{"compound": "Pd4Ag2ZnHg", "space_group": "Pmmm", "system": "3 + 3 superlattice", "method": "DFT-r2SCAN", "average distance between Hg and its 8 nearest neighbours [Å]": 2.783}